interstitial O in a stack of amorphous SiO2 sandwiched between Ru(0001) electrodes, with an excess of 1.1 O per nm², 3.5 Å deep in the electrode from interface 1, areal density 10.5×10¹³ cm⁻²
functional: r2SCAN
remark: one site in one model; not checked against measurements
E_f(EF,electrode) relative to molecular O2: 0.95 eV

V_O in TiN(001)/a-ZrO2/TiN(001) with 5.2 additional O/nm², 3.9 angstrom from the electrode's outer atomic plane at interface no. 2, inside non-crystalline ZrO2, bonding partners 3 Zr, 8.6×10¹³ per square centimetre
functional: r2SCAN
remark: one site in one model; the defect moves or rebonds away from this site; includes another atom's leaving its site; includes a wider rearrangement of the stack; not checked against measurements
E_f(EF,electrode) relative to molecular O2: 3.44 eV
energy of O uptake by the electrode from this site onto an interior N site, the N relocating towards or into the interface (negative when downhill): 3.25 eV
E_scav(O), this site → pre-existing V_N in the electrode (negative = exothermic): -1.30 eV
energy change on moving this site's O atom to the closer interface (negative if energetically favorable): 1.81 eV

N on O's site in a stack of monoclinic HfO2(001) between TaN(001) electrodes, 2.1 Å from the electrode's outer plane at interface 1, at a site bonded to 2 Hf + 1 Ta, 7.5×10¹³ per cm²
functional: r2SCAN
remark: one site in one model; includes a wider rearrangement of the stack; not checked against measurements
ΔEf at the gate-electrode Fermi level, N2 and O2 molecules as references: 2.41 eV

Mo on Hf's site in a stack of monoclinic HfO2(010) between Mo(110) electrodes, 2.2 angstrom from the electrode's outer atomic plane at interface no. 1, bonding partners 1 Mo and 5 O, 9.4×10¹³ per square centimetre
functional: HSE06
remark: one site in one model; includes a wider rearrangement of the stack; a hybrid's energy for a metal is a doubtful reference; not checked against measurements
formation energy at the electrode's Fermi level (against bcc Mo and hcp Hf): 3.87 eV

C-for-O substitution in the amorphous HfO2 layer of an Pt(111)-electrode stack, 1.2 angstrom from the electrode's outer atomic plane at interface no. 1, bonding partners 2 Hf and 1 Pt, 9.9×10¹³ per square centimetre
functional: PBEsol
remark: one site in one model; the defect moves or rebonds away from this site; includes another atom's leaving its site; includes a wider rearrangement of the stack; not checked against measurements
formation energy E_form at the metal electrode's Fermi level (chemical potentials from graphite and the O2 molecule): 2.43 eV

interstitial O in a stack of amorphous HfO2 sandwiched between W(110) electrodes, with an excess of 6.2 O per nm², 1.3 Å from the outermost electrode layer at interface 1, areal density 8.8×10¹³ cm⁻²
functional: PBEsol
remark: one site in one model; includes a wider rearrangement of the stack; not checked against measurements
E_f(EF,electrode) relative to molecular O2: -3.99 eV

La_Ti in TiN(111)/o-Hf0.5Zr0.5O2/TiN(111) (O excess of 5.6 nm⁻²), topmost electrode plane facing the oxide at interface 1, 3 N + 3 O ligands, Ns = 6.3×10¹³ cm⁻²
functional: LAK
remark: one site in one model; not checked against measurements
defect formation energy with EF fixed at the electrode's Fermi level and bulk dhcp La and hcp Ti as reservoirs: 2.89 eV

an O vacancy in a stack of amorphous Al2O3 between TiN(001) electrodes with 5.2 more O per nm², 5.9 Å from the electrode's outer plane at interface 2, in the amorphous Al2O3, at a site bonded to 3 Al, 8.6×10¹³ per cm²
functional: LAK
remark: one site in one model; includes a wider rearrangement of the stack; a lone defect's would differ; not checked against measurements
E_f(EF,electrode) relative to molecular O2: 5.73 eV
E_scav(O), this site → interstitial in the electrode interior (negative = exothermic): 7.43 eV
E_scav(O), this site → pre-existing V_N in the electrode (negative = exothermic): 0.99 eV

an O vacancy in a stack of amorphous HfO2 between TiN(111) electrodes with 5.2 more O per nm², 9.4 Å from the electrode's outer plane at interface 1, in the amorphous HfO2, at a site bonded to 4 Hf, 8.6×10¹³ per cm²
functional: LAK
remark: one site in one model; includes a wider rearrangement of the stack; not checked against measurements
E_f(EF,electrode) relative to molecular O2: 4.12 eV
E_scav(O), this site → interstitial in the electrode interior (negative = exothermic): 5.50 eV
E_scav(O), this site → pre-existing V_N in the electrode (negative = exothermic): -0.67 eV
energy change on moving this site's O atom to the closer interface (negative if energetically favorable): -1.81 eV

La_Hf in the Ti3AlC(001)/m-HfO2(001)/Ti3AlC(001) stack, distance to the outermost electrode plane 5.3 Å, interface 1, in HfO2 (monoclinic), coordination 7 O, sheet density 7.5×10¹³ cm⁻²
functional: r2SCAN
remark: one site in one model; not checked against measurements
defect formation energy with EF fixed at the electrode's Fermi level and bulk dhcp La and hcp Hf as reservoirs: 0.14 eV

Ti on Hf's site in a stack of amorphous HfO2 and amorphous SiO2 between TiN(001) electrodes with 1.7 more O per nm², 2.1 Å from the electrode's outer plane at interface 1 (with the amorphous HfO2), at a site bonded to 1 N + 6 O, 8.6×10¹³ per cm²
functional: PBEsol
remark: one site in one model; includes a wider rearrangement of the stack; not checked against measurements
formation energy at the electrode's Fermi level (against hcp Ti and hcp Hf): 0.40 eV

Si on Al's site in a stack of amorphous Al2O3 between Mo(110) electrodes, 3.1 Å from the electrode's outer plane at interface 1, in the amorphous Al2O3, at a site bonded to 4 O, 8.9×10¹³ per cm²
functional: r2SCAN
remark: one site in one model; not checked against measurements
formation energy at the electrode's Fermi level (against Si and fcc Al): 1.54 eV